We ran transition-state theory on r²SCAN+rVV10 on the reaction SiH4(g) → SiH3* + H* (dissociative adsorption) at the two atoms of one dimer (bare Si and bare Si) on clean Si(001)-(2×1) with one Sb atom in the nearest equivalent top-layer site not bonded to the reaction site (2.36 nm² cell) (remark: this method missed its lab check on barriers) and found that its log10 of the rate of crossing the barrier in s⁻¹ (from the gas at 1 Torr, per free site, 400 °C) is 3.4, its log10 of the rate of crossing the barrier in s⁻¹ (from the gas at 1 Torr, per free site, 600 °C) is 3.3, its log10 of the rate of crossing the barrier in s⁻¹ (from the gas at 1 Torr, per free site, 800 °C) is 3.3, its log10 of the rate of crossing the barrier in s⁻¹ (from the gas at 1 Torr, per free site, 1000 °C) is 3.3, its log10 of the rate constant of crossing the barrier in s⁻¹ (from the adsorbed state, 400 °C) is 10.4 and its log10 of the rate constant of crossing the barrier in s⁻¹ (from the adsorbed state, 600 °C) is 10.7.

When a Ga atom (neighbours O at 1.82, 1.85, 1.86 and 1.91 Å; nearest metal Zn at 3.13 Å; 4.74 Å from the defect) at an O vacancy holding one H (charge 0; as H on metal; the missing O was bonded to 2 In and 1 Ga; nearest metals In at 1.7 Å, In at 2.0 Å, Ga at 2.2 Å, Zn at 3.4 Å and Zn at 3.5 Å) in a-InGaZnO (In:Ga:Zn = 1:3:2) is calculated with HSE06 on r²SCAN geometries (remark: not checked against measurements; a learned potential made the glass; this method's Ga and In couplings were 30 to 70% too small in two measured radicals; the isotropic part lacks core polarization; this form is never the stable one in HSE06), the isotropic ⁶⁹Ga hyperfine coupling is 46.0 MHz, the principal ⁶⁹Ga hyperfine value (smallest in size) is 44.2 MHz, the principal ⁶⁹Ga hyperfine value (middle in size) is 44.5 MHz and the principal ⁶⁹Ga hyperfine value (largest in size) is 49.3 MHz.